| Crystal | Space group | Case | Functional | Remark | Result |
|---|---|---|---|---|---|
| amorphous Ga2O3 | - | Ga atom (bonded to 4 O; 3.62 Å from the defect) at an O vacancy (charge 0; the missing O was bonded to 3 Ga; nearest metals Ga at 1.4 Å, Ga at 1.7 Å, Ga at 2.3 Å, Ga at 3.0 Å and Ga at 3.6 Å) | r2SCAN meta-GGA | such values missed their lab check; a learned potential made the glass | gallium-71 quadrupolar coupling C_Q -20.8 MHz; EFG asymmetry parameter η 0.76 |
| ZrO2/SiO2/(001) Si heterostructure | - | O atom (bonded to 2 Si at 1.59 to 1.67 Å with an angle of 139°; 3.5 Å from the defect's centre; 0.8 Å into the amorphous SiO2 from the Si/SiO2 interface at the channel's lower face) at a Si dangling bond (backed by three Si) (charge -1; 0.4 Å into the Si from the Si/SiO2 interface at the channel's lower face) in a stack | PBEsol ΔSCF on HSE06 geometries | atoms' shifts narrowly missed their lab check; one small model of the interface | O 1s core-level shift relative to the mean binding energy inside the defect-free amorphous SiO2 on the channel's upper face -1.09 eV; O 1s initial-state shift relative to the mean line in the amorphous SiO2 atop the channel, without the defect -0.46 eV; final-state (screening) part of the O 1s shift relative to the mean line inside the amorphous SiO2 on the channel's upper face without the defect -0.63 eV |
| amorphous In-Ga oxide (In:Ga = 2:1) | - | O atom (bonded to 3 In and 1 Ga; 3.17 Å from the defect) at interstitial H (charge -1; as H on metal; nearest metals In at 1.9 Å, In at 2.3 Å, Ga at 3.0 Å, Ga at 3.1 Å and In at 3.2 Å) | r2SCAN meta-GGA | such values missed their lab check; a learned potential made the glass; usually not the lowest form at this charge | ¹⁷O quadrupole coupling C_Q (eQV_zz/h) -2.66 MHz; EFG asymmetry parameter η 0.64 |
| Si0.5Ge0.5(100), with OH on each dimer's Si and H on its Ge, on alternate sides of the row | - | C atom (in C5H2F6O2; bonded to H and 2 C) of reacted hexafluoroacetylacetone (enol) (inserted into a surface Ge-Si bond), coverage 0.82 per nm² | r2SCAN ΔSCF on r2SCAN+rVV10 geometries | its lab check passed, but had no case like this; one random arrangement of the alloy; other products may be lower | EB(C 1s) (adsorbate-free surface E_vac = 0, calibrated to one experimental line) 288.99 eV |
| ZrSiO4 | I41/amd | vacancy of O next to a vacancy of O, charge +1, spin 1/2, about C2v symmetry, nucleus: Zr with 7 O at 2.05 to 2.25 Å, 3.7 Å from the atom with the most spin, mean of 2 alike | HSE06 hybrid DFT | hardly checked against measurements for such a metal; much of the isotropic part may be the PAW potential's error; the isotropic part is numerically unsure by about 3 MHz; the orbital term is left out, and may be large; the isotropic part lacks core polarization | zirconium-91 principal hyperfine coupling (smallest in magnitude) -7.14 MHz; intermediate-magnitude principal value of the ⁹¹Zr hyperfine tensor -11.3 MHz; ⁹¹Zr hyperfine interaction tensor eigenvalue of greatest magnitude -25.3 MHz |
| wurtzite ZnO | - | copper–vacancy complex (Cu_{Zn}–V_{O}), total magnetic moment 0 μB for q = +1 and 1 μB for q = 0 | HISS | a lower electronic state was found; one charge is never the lowest (negative U); one vibration describes it poorly; such values missed their lab check | Huang-Rhys parameter for charge state +1, from the relaxed geometry of charge state 0 190; effective mode energy in charge state +1, one-dimensional +1/0 configuration coordinate 15 meV; effective mode energy in charge state 0, one-dimensional +1/0 configuration coordinate 20 meV |
| CNH2* dissociation into NH2* and C* on the Si/Ti-terminated Ti5Si3(0001) surface | - | - | harmonic transition-state theory on rev-vdW-DF2 | this method missed its lab check on barriers; the program warned about an electronic state; a lower path, on which other bonds change too, may exist | lg(k_fwd/s⁻¹) at 200 °C 1.5; lg(k_fwd/s⁻¹) at 300 °C 3.6; lg(k_fwd/s⁻¹) at 400 °C 5.1 |
| adsorbate-free Cu (111) facet | - | B atom (in BCl2; bonded to 2 Cl, and to 3 Cu of the surface) of the adsorbed product of the step BCl3 → BCl2* + Cl*, 1.14 nm⁻² coverage | r2SCAN+rVV10 | the product may have lower forms | d_min(B–Cl) 1.80 Å; B-Cl bond length (max) 1.82 Å; shortest B–Cu bond length to the surface 2.12 Å; longest B–Cu bond length to the surface 2.29 Å; height relative to the topmost heavy atom of the surface before adsorption 1.7 Å |